Calculated properties

crystal & symmetry & system & functional & result \\
\hline
triclinic La₈Ga₂Ti₂O₁₉ & P-1 & - & DFT-HSE06 & calculated electronic band gap 5.40 eV \\
Cs4MgCl6 & R-3c & - & DFT-HSE06 & calculated min. direct gap 5.95 eV \\
WC-type niobium mononitride & P-6m2 & H in an interstitial position (Hᵢ) & DFT-r2SCAN & H–host binding energy for a single guest atom -0.75 eV; ΔV on adding one H atom 2.5 Å³; ΔM_tot of the cell on adding one H atom 0.00 μB \\
Ta5N6 & P63/mcm & dilute Hf solute & DFT-r2SCAN & solution energy of Hf relative to its pure element -3.65 eV; enthalpy of solution of Hf at saturation -0.64 eV; ΔV per Hf atom 2.1 Å³ \\